Computed values

crystal; case; functional; remark; shortest bond from adsorbate Ru to surface Ru [Å]
(benzene)(1,3-cyclohexadiene)ruthenium adsorbed on bare Ru(0001); 0.99 intact molecules per nm²; rev-vdW-DF2; "partly dissociated, with a bond stretched by over 18%; at best metastable, as a reacted form is lower in r2SCAN+rVV10"; 2.62